First-principles data

We ran DFT (r2SCAN) on orthorhombic HfZr5N3 in Cmmm and found that its mean atomic volume is 16.0 A^3/atom.